DFT results

formula, symmetry, case, theory, remark, result
AlW6, Fmmm, -, r2SCAN, -, electronic DOS in a window of about ±0.2 eV centered on the Fermi energy 0.438 states/eV per atom
HfZr2CN2, Imm2, -, PBE, -, electronic DOS in a window of about ±0.2 eV centered on the Fermi energy 0.286 states/eV per atom
trigonal PdAuSn2, P-3m1, uniaxial [0001] strain of -0.75%, revPBE, -, electronic DOS in a window of about ±0.2 eV centered on the Fermi energy 0.377 states/eV per atom; avg. Fermi velocity vF 9.202 10⁵ m/s
orthorhombic TiPb2TaO6, Pmm2, cell parameters taken from AlPb2TaO6, r2SCAN, -, electronic DOS in a window of about ±0.2 eV centered on the Fermi energy 0.280 states/eV per atom
orthorhombic SrPd, Cmcm, -, PBE, doubtful, electronic DOS in a window of about ±0.2 eV centered on the Fermi energy 0.286 states/eV per atom
tetragonal LiMg, P4/mmm, -, r2SCAN, -, electronic DOS in a window of about ±0.2 eV centered on the Fermi energy 0.385 states/eV per atom; avg. Fermi velocity vF 9.834 10⁵ m/s; Hill shear modulus 17.72 GPa; VRH-averaged elastic modulus E 43.39 GPa; elastic tensor component C44 31.07 GPa; Voigt-Reuss-Hill Poisson ratio ν_VRH 0.225
hexagonal SrAu5, P6/mmm, uniaxial [0001] strain of -0.75%, PW91, -, electronic DOS in a window of about ±0.2 eV centered on the Fermi energy 0.368 states/eV per atom
trigonal RuNiCuAl3, P3m1, -, PBEsol, -, electronic DOS in a window of about ±0.2 eV centered on the Fermi energy 0.509 states/eV per atom; isotropically averaged Drude plasma energy 5.341 eV; free-carrier plasma energy in the ab plane 5.338 eV; c-axis unscreened plasma energy 5.347 eV; ⟨ρλ⟩ (orientational average) 9.507 10⁻¹⁶ Ω m²; in-plane ρ0 × λ (⊥ c) 9.427 10⁻¹⁶ Ω m²
B2 CoAl, Pm-3m, -, LDA, -, electronic DOS in a window of about ±0.2 eV centered on the Fermi energy 0.407 states/eV per atom; avg. Fermi velocity vF 3.340 10⁵ m/s
1T-TaSe2, -, -, PBE, -, electronic DOS in a window of about ±0.2 eV centered on the Fermi energy 0.551 states/eV per atom
tetragonal TiIrO4, I-4m2, -, PBE, -, electronic DOS in a window of about ±0.2 eV centered on the Fermi energy 0.600 states/eV per atom
HfSi3C2Ge2, P3m1, -, LDA, -, electronic DOS in a window of about ±0.2 eV centered on the Fermi energy 0.295 states/eV per atom
tetragonal BaTi2SnS6, P4/mmm, cell parameters taken from PbTi2SnS6, PBEsol, -, electronic DOS in a window of about ±0.2 eV centered on the Fermi energy 0.280 states/eV per atom
hexagonal Hf3Ru3As2P, P-6, "biaxial ε∥ = -3%, (11-20) plane", PBE, -, electronic DOS in a window of about ±0.2 eV centered on the Fermi energy 0.560 states/eV per atom
hexagonal AlNbSe2Te2, P-6m2, -, LDA, -, electronic DOS in a window of about ±0.2 eV centered on the Fermi energy 1.125 states/eV per atom
HfMoN2, P-6m2, -, r2SCAN, -, electronic DOS in a window of about ±0.2 eV centered on the Fermi energy 0.384 states/eV per atom; avg. Fermi velocity vF 4.603 10⁵ m/s
tetragonal ErCoAuB2, I-4m2, -, r2SCAN, -, electronic DOS in a window of about ±0.2 eV centered on the Fermi energy 0.469 states/eV per atom; spin polarisation near the Fermi level 8.27 %; maximum site-projected spin moment 2.911 Bohr magnetons
tetragonal Sr2ZrRuO6, P4/mmm, -, RPBE, doubtful, electronic DOS in a window of about ±0.2 eV centered on the Fermi energy 0.263 states/eV per atom; maximum site-projected spin moment 1.399 Bohr magnetons
NdS, Fm-3m, +2.4% uniaxial strain along [001], PBEsol+U, doubtful: the cell isn't fully relaxed, electronic DOS in a window of about ±0.2 eV centered on the Fermi energy 3.027 states/eV per atom; avg. Fermi velocity vF 0.895 10⁵ m/s; spin polarisation near the Fermi level 90.81 %; maximum site-projected spin moment 3.196 Bohr magnetons; strain energy per atom 795.7 meV atom⁻¹; uniaxial tensile stress (negative in compression) 0.951 GPa
trigonal PdPtSbSn, P3m1, cell parameters taken from PdPtSbBi, PBE, -, electronic DOS in a window of about ±0.2 eV centered on the Fermi energy 0.495 states/eV per atom; avg. Fermi velocity vF 6.839 10⁵ m/s
rhombohedral InSbSe3, R3m, -, WC, -, electronic DOS in a window of about ±0.2 eV centered on the Fermi energy 0.416 states/eV per atom
NbSiC2, R3m, -, WC, -, electronic DOS in a window of about ±0.2 eV centered on the Fermi energy 0.462 states/eV per atom; avg. Fermi velocity vF 3.381 10⁵ m/s
δ′-Ti2N, I41/amd, -, r2SCAN, -, electronic DOS in a window of about ±0.2 eV centered on the Fermi energy 0.416 states/eV per atom
trigonal ordered W0.25Mo0.75N, P-3m1, "biaxial ε∥ = +1%, (0001) plane", PBEsol, -, electronic DOS in a window of about ±0.2 eV centered on the Fermi energy 0.373 states/eV per atom; strain energy per atom 4.829 meV atom⁻¹; average in-plane stress (tensile positive) 7.304 GPa
Pb2Si3C3Sn2, R3m, -, LDA, -, electronic DOS in a window of about ±0.2 eV centered on the Fermi energy 0.329 states/eV per atom
tetragonal LiAgH2, I4_1/amd, -, rev-vdW-DF2, -, electronic DOS in a window of about ±0.2 eV centered on the Fermi energy 0.034 states/eV per atom
HfIr2NiSi4, Pm, -1.6% biaxial strain in the (010) plane, PBEsol, -, electronic DOS in a window of about ±0.2 eV centered on the Fermi energy 0.497 states/eV per atom
NbOsCo3Cu3, P-4m2, -, PBEsol, -, electronic DOS in a window of about ±0.2 eV centered on the Fermi energy 1.091 states/eV per atom; spin polarisation near the Fermi level -16.12 %; maximum site-projected spin moment 0.881 Bohr magnetons
orthorhombic HfTaW2Mo2, Imm2, -, PBEsol, -, electronic DOS in a window of about ±0.2 eV centered on the Fermi energy 0.518 states/eV per atom
hexagonal MoReTe4, P-6m2, -, rev-vdW-DF2, -, electronic DOS in a window of about ±0.2 eV centered on the Fermi energy 0.666 states/eV per atom
hexagonal CoCu, P-6m2, -, r2SCAN, -, electronic DOS in a window of about ±0.2 eV centered on the Fermi energy 0.530 states/eV per atom; avg. Fermi velocity vF 5.274 10⁵ m/s; spin polarisation near the Fermi level -46.38 %; maximum site-projected spin moment 1.834 Bohr magnetons
trigonal NiCuAl3, P3m1, pressure: 10 GPa, PBE, -, electronic DOS in a window of about ±0.2 eV centered on the Fermi energy 0.190 states/eV per atom